DFT results

MgO₃Sn₂ (space group Cmc2₁), at the lattice parameters of MgZn₂O₃ | DFT (PBEsol) | density of states within about 0.4 eV of the Fermi energy 0.242 states/eV per atom
C₄Si₃Ta (space group P3m1), under uniaxial strain of -0.8% in the [112̄0] direction | GFN1-xTB (tight binding) | density of states within about 0.4 eV of the Fermi energy 0.265 states/eV per atom
CoNiSi₄ (space group C2/m), -0.8% equibiaxial strain in (001) | DFT-LDA | density of states within about 0.4 eV of the Fermi energy 0.185 states/eV per atom
HfZr3Au6In6 (space group I-42m), -0.8% biaxial strain in the (001) plane | r2SCAN meta-GGA | density of states within about 0.4 eV of the Fermi energy 0.589 states/eV per atom | average in-plane normal stress (+ tensile, − compressive) -1.326 GPa
Li3Co2NiO6 (space group C2/m), +0.8% biaxial strain in the (001) plane | DFT-LDA | density of states within about 0.4 eV of the Fermi energy 0.465 states/eV per atom | spin polarisation of the electronic states near the Fermi level 34.39 % | largest atomic spin magnetic moment 0.821 μ_B
Bi (space group Fm3̄m) | DFT-LDA | density of states within about 0.4 eV of the Fermi energy 0.764 states/eV per atom
TiMo2ReTe8 (space group P-6m2) | r2SCAN meta-GGA | density of states within about 0.4 eV of the Fermi energy 0.333 states/eV per atom
Heusler Ag₂LiSn | PBE+D3 (remark: doubtful) | density of states within about 0.4 eV of the Fermi energy 0.230 states/eV per atom
CaCu₂La₂O₆ (space group I4/mmm) | DFT (PBE) | density of states within about 0.4 eV of the Fermi energy 0.169 states/eV per atom
Hf₂N₇Zr₅ (space group C2/m), 33% unlike-species pairs, C2/m ordering | DFT (PBEsol) | density of states within about 0.4 eV of the Fermi energy 0.315 states/eV per atom | energy measured from that of the C2/m ordering with an unlike-pair fraction of 38% 2.369 meV per atom
Nb₃O₈Ti (space group Immm), -1% equibiaxial strain in (001) | r²SCAN+rVV10 | density of states within about 0.4 eV of the Fermi energy 0.321 states/eV per atom
TiPt6Si6 (space group P6/mmm), at 10 GPa | DFT (PBE) | density of states within about 0.4 eV of the Fermi energy 0.516 states/eV per atom | spin polarisation of the electronic states near the Fermi level 3.74 % | largest atomic spin magnetic moment 0.306 μ_B
ordered Ta₀.₅Nb₀.₅C (space group P6̄), at 2.5 GPa | AM05 | density of states within about 0.4 eV of the Fermi energy 0.540 states/eV per atom
CoNi₃Si₈ (space group C2/m), +2.4% [010]/[100] shear strain | DFT-LDA | density of states within about 0.4 eV of the Fermi energy 0.189 states/eV per atom | strain energy 1.506 meV per atom | τ 1.534 GPa
S₄TaW (space group P3̄m1) | PBE+D3(BJ) | density of states within about 0.4 eV of the Fermi energy 0.315 states/eV per atom | Hill shear modulus 37.71 GPa | polycrystalline Young's modulus (Hill) 94.14 GPa | elastic stiffness constant C11 222.8 GPa | elastic stiffness constant C12 62.92 GPa | elastic stiffness constant C13 7.71 GPa
Co₈Fe₂MnNi (space group Cmm2), -3.6% equibiaxial strain in (001) | DFT (PBE) | density of states within about 0.4 eV of the Fermi energy 1.215 states/eV per atom | spin polarisation of the electronic states near the Fermi level -38.98 % | largest atomic spin magnetic moment 2.667 μ_B | average in-plane normal stress (+ tensile, − compressive) -10.26 GPa
ordered NbTi₃Si₃.₅Ge₀.₅ (space group Pmmm), +1.5% [100]/[010] shear strain | DFT (PBEsol) | density of states within about 0.4 eV of the Fermi energy 0.601 states/eV per atom | strain energy 0.761 meV per atom | τ 1.137 GPa
Mo₃S₈Ta (space group Imm2), +3% equibiaxial strain in (010) | rev-vdW-DF2 | density of states within about 0.4 eV of the Fermi energy 0.275 states/eV per atom | strain energy 24.57 meV per atom | average in-plane normal stress (+ tensile, − compressive) 7.136 GPa
HfN₃NbZr (space group P3m1), +3.6% equibiaxial strain in (101̄0) | DFT (PBE) | density of states within about 0.4 eV of the Fermi energy 0.407 states/eV per atom | strain energy 40.07 meV per atom | average in-plane normal stress (+ tensile, − compressive) 14.93 GPa
T2-B₂SiTa₅ (space group I4/mcm) | DFT (PBEsol) | density of states within about 0.4 eV of the Fermi energy 0.350 states/eV per atom
ZrNbTi2O8 (space group C222), +2.4% biaxial strain in the (010) plane, other dimensions held | DFT (PBE) (remark: doubtful: the average over energy may be far from the value at the Fermi level itself, and can even change the other way) | density of states within about 0.4 eV of the Fermi energy 0.350 states/eV per atom
LiNa₅Se₆ (space group P6̄2m), at 3 GPa | DFT (PBEsol) (remark: doubtful: the k-mesh, or the interpolation on it, may be too coarse) | density of states within about 0.4 eV of the Fermi energy 0.306 states/eV per atom
HfZrN2 (space group P-6m2), +1.5% biaxial strain in the (0001) plane | DFT (PBE) | density of states within about 0.4 eV of the Fermi energy 0.249 states/eV per atom | strain energy 9.577 meV per atom | average in-plane normal stress (+ tensile, − compressive) 8.486 GPa
ordered W₀.₅Mo₀.₅Al₅ (space group P312), at 16 GPa | RPBE+SOC | density of states within about 0.4 eV of the Fermi energy 0.178 states/eV per atom